bare (0001) face of beta-Si$_{3}$N$_{4}$, C atom (in C2H5; bonded to 3 H and C; one of 2 alike) of reacted GaEt3 (split into C2H5Ga (on N) and 2 × C2H5 (on Si)), adsorbed at an areal density of 0.67/nm²
functional: r2SCAN on r2SCAN+rVV10 geometries
remark: the surface is metastable, as it has a lower form; other products may be lower
Bader charge on C in the ground state: 0.03 e
net Bader charge of the core-ionized carbon atom, core-hole charge included: -1.08 e
core-hole-induced increase in the adsorbate's Bader electron count (overestimates CT): 0.18

B diffusion along the (21-31) twin boundary in hcp Ru
functional: DFT-PBEsol
remark: the same calculation in r2SCAN missed its lab check
interstitial B migration energy along [-12-1-3]: 1.13 eV
migration barrier of the interstitial B (in the plane, perpendicular to [-12-1-3]): 2.50 eV

bixbyite In$_{2}$O$_{3}$, $\mathrm{C_{O}}$–$\mathrm{H_{i}}$ pair, N↑ − N↓ equivalent to 1 μB at q = 0 and 0 μB at q = -1
functional: DFT-r2SCAN
remark: one charge is never the lowest (negative U)
ΔQ (0/-1): 2.84 amu^½ Å
ΔR$_{max}$ between charge states 0 and -1: 0.47 Å

InGaZnO$_{4}$ in non-crystalline form, reaction Ga-O + NH3 → Ga-NH2 + H-O of one molecule with one Ga-O bond, at a representative 1.84 Å Ga–O bond, with the attacked Ga coordinated by 4 O, and the leaving O by 2 Ga and 1 Zn at 115° and 122° to that bond
functional: r2SCAN on r2SCAN+rVV10 geometries
remark: not checked against measurements; a learned potential made the glass; other bonds change too; the search is unsure in glasses with a metal; includes a lasting rearrangement of the glass
encounter complex energy relative to the infinitely separated molecule and glass: 1.31 eV

initially bare Mo(110), then modified (added Cl: 7.2 per nm²), recoil ejection of MoCl2 from the surface, kick along the outward normal to the group MoCl2 as a whole with ligands that it shared with its neighbours, which has 10 Mo-Mo and 4 Cl-Mo bonds to the surface and whose Mo lies 1.90 Å below the highest atom, 0.84 nm² cell at 0 K
functional: r2SCAN molecular dynamics
remark: not checked against measurements
kinetic energy left in the outward centre-of-mass motion of MoCl$_{2}$ once free of the surface, estimated for a recoil of 9.827 eV: 0.40 eV
kinetic energy left in the outward centre-of-mass motion of MoCl$_{2}$ once free of the surface, estimated for a recoil of 14.71 eV: 5.13 eV

amorphous In-Ga-Zn-O (In:Ga:Zn = 2:3:1), In atom (bonded to 5 O; to 4 O without the defect; 2.58 Å from the defect) at an O vacancy holding two H (charge +2; as one H on metal and a hydroxyl; the missing O was bonded to 1 In and 2 Ga; nearest metals Ga at 1.9 Å, In at 1.9 Å, Ga at 3.1 Å, Ga at 3.2 Å and Ga at 3.6 Å)
functional: LAK on r2SCAN geometries
remark: such values missed their lab check, which had only other elements; a learned potential made the glass; includes a lasting rearrangement of the glass
indium-115 quadrupolar coupling C_Q: -222 MHz

sapphire (Al$_{2}$O$_{3}$), $\mathrm{F_{O}}$–$\mathrm{Zn_{Al}}$ pair, charge -1, spin 1/2, about C1 symmetry, nucleus: Al with 5 O at 1.83 to 2.00 Å, 3.27 Å from the atom with the most spin
functional: PBEsol on HSE06 geometries
remark: this charge is never the stable one; the sign means little, as η is near 1
aluminum-27 nuclear quadrupole coupling eQV_zz/h: -2.33 MHz

non-crystalline In-Ga oxide of metal composition In:Ga = 1:5, O atom (bonded to 3 Ga; 3.66 Å from the defect) at interstitial H (charge -1; as a hydroxyl; nearest metals Ga at 2.4 Å, In at 2.6 Å, Ga at 2.7 Å, Ga at 2.9 Å and Ga at 2.9 Å)
functional: DFT-r2SCAN
remark: such values missed their lab check; a learned potential made the glass; metals trap two of the electrons, and in HSE06 such forms are almost never as stable as charge +1
¹⁷O quadrupole coupling constant (C_Q): 4.47 MHz
EFG asymmetry parameter η: 0.41

Si$_{0.5}$Ge$_{0.5}$(100)-(2×1), with one F on each dimer atom, etch step (*Ge)(*Si)(*SiF)GeF + F(g) → (*Ge)(*Si)GeF2 + *SiF• (F• breaking the Ge-Si dimer bond, from the Ge side), at a site where one Ge atom starts bonded to F at 1.74, Si at 2.40, Si at 2.47, Ge at 2.44 Å, 1.22 nm² cell
functional: r2SCAN+rVV10
remark: one random arrangement of the alloy
equilibrium length of the newly formed Ge-F bond in the optimized product structure: 1.74 Å

amorphous In-Ga-Zn oxide (In:Ga:Zn = 1:1:2), O atom (bonded to 1 Ga and 2 Zn; 3.75 Å from the defect) at an O vacancy with one H 4.8 Å away (charge -1; as H on metal; the missing O was bonded to 1 In and 2 Zn; the metals nearest to the vacant site are In at 1.4 Å, Zn at 2.0 Å, Zn at 2.5 Å, Zn at 3.1 Å and Zn at 3.3 Å)
functional: LAK on r2SCAN geometries
remark: such values missed their lab check; a learned potential made the glass; metals trap two of the electrons, and in HSE06 such forms are almost never as stable as charge +1
¹⁷O quadrupole coupling constant (C_Q): 4.57 MHz

Si-I, $\mathrm{Au_{Si}}$–$\mathrm{Ga_{Si}}$ pair, charge +1, spin 1/2, about Cs symmetry, nucleus: Si with 3 Si at 2.34 to 2.36 Å and 1 Au at 2.42 Å, with the most spin
functional: DFT-HSE06
remark: the isotropic part lacks core polarization
²⁹Si isotropic hf coupling (A$_{xx}$ + A$_{yy}$ + A$_{zz}$)/3: -66.3 MHz
anisotropic ²⁹Si hyperfine constant b (A∥ = a + 2b): -29.5 MHz

gaseous NiF(iPr-amd), name: (N,N'-diisopropylacetamidinato)fluoronickel
functional: ωB97M-V//ωB97X-D3(BJ)
N 2p contribution to the hole orbital after ionisation without geometry relaxation: 66 %
Ni 3d contribution to the hole orbital after ionisation without geometry relaxation: 20 %
C 2p contribution to the hole orbital after ionisation without geometry relaxation: 6 %
root-mean-square radius of the orbital emptied on vertical ionisation: 1.8 Å